## Ca4Au2O9 (P-3c1)
DFT (r2SCAN) results
theoretical energy gap: 1.63 eV

## NaPaN2 (R-3m)
hybrid DFT (HSE06) results
theoretical energy gap: 3.50 eV

## mercury cadmium sulfide (HgCdS$_2$) (I$\bar{4}$2d, no. 122)
an optimally tuned hybrid with spin-orbit coupling results
theoretical energy gap: 1.48 eV

## Hf2Ta2C3 (R-3m)
DFT (r2SCAN) results
theoretical energy gap: 0.00 eV

## Sr2Cd2SbAsF2 (Pmma)
an optimally tuned hybrid with spin-orbit coupling results
theoretical energy gap: 1.71 eV

## intermetallic Ho$_3$Pt$_2$Al$_4$ (P$\bar{6}$2m, no. 189)
DFT-PBEsol results
remark: 4f levels left out
theoretical energy gap: 0.00 eV

## SrAlSiN3 (Cc)
hybrid DFT (HSE06) results
theoretical energy gap: 4.60 eV

## SiO2 (Fd-3m)
DD-r2SCANH results
theoretical energy gap: 10.46 eV
lab value: SiO2 (quartz, P3121): band gap = 9.0 eV (approximate)

## calcium bismuth oxide (Ca$_4$Bi$_2$O$_9$) (P$\bar{3}$c1, no. 165), start: HSE06
G0W0@HSE06 with spin-orbit coupling results
theoretical energy gap: 4.13 eV

## intermetallic Hf$_5$Ti$_2$CuAl (Cmmm, no. 65)
DFT (r2SCAN) results
theoretical energy gap: 0.00 eV

## Ge$_2$O$_6$Pb (P$\bar{3}$1m, no. 162)
hybrid DFT (HSE06) results
theoretical energy gap: 1.65 eV

## Ba$_3$BrN$_2$Th (R3m, no. 160)
r2SCAN+rVV10 results
theoretical energy gap: 0.00 eV

## Cd$_4$OS$_3$ (I$\bar{4}$2m, no. 121)
hybrid DFT (HSE06) results
theoretical energy gap: 1.59 eV

## N$_3$NaSi$_2$ (P3$_1$, no. 144)
hybrid DFT (HSE06) results
theoretical energy gap: 5.59 eV

## O$_6$TeW (R$\bar{3}$, no. 148)
DD-RSH-CAM with spin-orbit coupling results
theoretical energy gap: 4.25 eV

## Al$_5$Mg$_6$Na$_5$S$_{20}$Zn$_4$ (Cm, no. 8)
DFT (r2SCAN) results
theoretical energy gap: 1.62 eV